| compound | symmetry | case | theory | hole mass (harmonic mean over directions) [m_e] |
|---|---|---|---|---|
| AlScGe2O7 | C2 | - | MS1 | 3.555 |
| Sn$_{2}$H$_{2}$Cl$_{4}$ | P2$_{1}$/c | pressure: 1.5 GPa | LDA | 1.232 |